Simulation summary

Task: estimate the GGA-PBEsol result for the (110) surface of diamond (carbon) (20.1 Å thick hydrogen-passivated film).
Answer: EA 0.95 eV

Q: What does HSEsol give for a freestanding sheet of Hf2Sn2Se3S5 in Cm (1-layer slab) (remark: doubtful)?
A: The EA is 6.17 eV.

Q: What does PBE+D3(BJ) give for a freestanding sheet of MoSSe in Cm (3 monolayers) (remark: doubtful)?
A: The EA is 4.22 eV.

Task: estimate the rSCAN result for the (11-20) surface of ordered CdS0.5Te0.5 in R3m (thickness t = 6.7 Å).
Answer: EA 4.04 eV